Computed values

Ca2Co3Cd in R-3m, spins parallel by DFT-r2SCAN → DOS near E_F (about ±0.2 eV) 0.521 states/eV per atom, spin polarization P close to the Fermi level -29.22 %, largest on-site spin moment 1.693 μB
SnCaCs2O4 in #10 by TM → formation energy per atom -1.96 eV per atom
CuCo2Ti3 in #123, +1.5% [001]/[100] shear strain by DFT-HSE06 → DOS near E_F (about ±0.2 eV) 0.843 states/eV per atom, E(ε) − E(0) 4.986 meV atom⁻¹, shear stress σ_s 0.748 GPa
HfMn2MgO6 in #146 by MACE-MPA-0 (machine-learned potential) → elastic stiffness c44 49.31 GPa, Voigt-Reuss-Hill Poisson ratio ν_VRH 0.327, v_L (polycrystal) 6.093 km s⁻¹, transverse wave speed c_T in a polycrystalline solid 3.091 km s⁻¹, Θ_D (elastic) 459.5 K